Computed values

fcc hafnium, (111) surface plane / r2SCAN meta-GGA / work function Φ 4.5 eV; vs lab value: Hf (P63/mmc): work function = 3.53 eV (thermal work function, thermionic)
GdCuIn in P-62m, No. 189 / r2SCAN meta-GGA / theoretical density 8.71 g/cm^3 / energy relative to competing phases -13 meV/atom / cohesive energy per atom 3.89 eV per atom / density of states at the Fermi energy 0.45 per eV per atom
Y4N2Te2S in C2/m / r2SCAN meta-GGA / net spin moment 0.0 Bohr magnetons per atom
Hf3Sn2 in P4/mbm, (201) surface / r2SCAN meta-GGA / work function Φ 4.5 eV
YB2C2 in P4/mbm / DFT (PBEsol) / net spin moment 0.0 Bohr magnetons per atom
La3InTe6 in Cmc21, (110) surface / r2SCAN meta-GGA / surface energy σ 0.4 J/m^2
Co2GaAl in P4/mmm, No. 123, (110) surface plane / RPBE / RPBE ΔE_ads(*N) -0.19 eV
Ba2SrIrO6 in C2/m, (010) surface / r2SCAN meta-GGA (remark: on (010), next to Ba, O and Sr) / r2SCAN H2* dissociation barrier 0.22 eV / activation barrier Ea for dissociative adsorption of H2(g) calculated with the r2SCAN functional 0.056 eV / r²SCAN co-adsorption energy of adjacent H2 fragments -0.91 eV / r²SCAN transition state energy for dissociative chemisorption of H2 0.06 eV
OsCd3In8Sn4As16 in I-4m2, No. 119 / r²SCAN+rVV10 / bulk modulus K 59 GPa
Ti3VGa2N2 in P3m1, No. 156, (10-10) surface plane / r2SCAN meta-GGA / DFT-r2SCAN adsorption energy of atomic fluorine -1.982 eV
NaIrO3 in Cmcm, (011) surface / r2SCAN meta-GGA / work function Φ 5.5 eV
Ni2Te3O8 in C2/c, No. 15, (110) surface plane / r2SCAN meta-GGA / surface energy σ 0.4 J/m^2
BaCu2GeS4 in P3121 / r2SCAN meta-GGA / theoretical density 4.47 g/cm^3 / energy relative to competing phases -3 meV/atom / cohesive energy per atom 4.16 eV per atom; vs lab value: BaCu2GeS4 (trigonal): density = 4.43 g/cm³ (from lattice parameters, X-ray)
Ta2WSn in P42/mmc, (100) surface / r2SCAN meta-GGA / surface energy σ 2.5 J/m^2
Sc5SiSe5 in C2/m, No. 12 / r2SCAN meta-GGA / theoretical density 4.44 g/cm^3 / energy relative to competing phases 0 meV/atom / cohesive energy per atom 5.16 eV per atom / density of states at the Fermi energy 0.23 per eV per atom
TmPtCuSi2 in I-4m2, No. 119 / r2SCAN meta-GGA / theoretical density 10.04 g/cm^3 / energy relative to competing phases 3 meV/atom / density of states at the Fermi energy 0.30 per eV per atom
Ba3NiO4 in R-3c, No. 167 / r²SCAN+rVV10 (remark: the magnetic order is undecided) / maximum magnetic moment on an individual atom 1.33 Bohr magnetons / volume magnetization μ0M 0.16 T / ferromagnetic stabilization energy relative to the lowest competing magnetic order 0.0 meV per magnetic atom
Sn4TeS3 in Pm, No. 6 / HSE06 hybrid DFT / computed band gap 0.7 eV
Fe5Co4 in I4/mmm, No. 139 / r²SCAN, from the Fermi surface / ⟨ħω_p⟩ 6.70 eV
Cs2Ti4O9 in C2/m / HSE06 hybrid DFT / computed band gap 4.8 eV
HgIn2GeN4 in I-42m / r2SCAN meta-GGA / bulk modulus K 147 GPa
Ga7AlAs8 in F-43m / DD-r²SCANH with spin-orbit coupling / computed band gap 1.5 eV
CdGa4P4S in R3m, No. 160 / r2SCAN meta-GGA / modulus of rigidity 46 GPa / E 117 GPa
HfCuSiAs in P4/nmm, No. 129 / r2SCAN meta-GGA / DFT-r2SCAN adsorption energy of atomic hydrogen -0.72 eV